Calculations on Sn2CoF11 in Ibam, orthorhombic with r²SCAN+U yield a 3d orbital population per Co atom (occupied states) of 6.6, an occupied Co 3d band center relative to the valence band maximum of -5.08 eV, a 5s orbital population per Sn atom (occupied states) of 0.5, an occupied Sn 5s band center relative to the valence band maximum of -6.29 eV, a 5p orbital population per Sn atom (occupied states) of 0.6 and an occupied Sn 5p band center relative to the valence band maximum of -3.78 eV.
Calculations on CaRhSn5 in P4/mmm with DFT (r2SCAN) yield a 4d orbital population per Rh atom (occupied states) of 8.5, an occupied Rh 4d band center relative to the Fermi level of -2.88 eV, a 5s orbital population per Sn atom (occupied states) of 1.6, an occupied Sn 5s band center relative to the Fermi level of -7.24 eV, a 5p orbital population per Sn atom (occupied states) of 2.6 and an occupied Sn 5p band center relative to the Fermi level of -3.35 eV.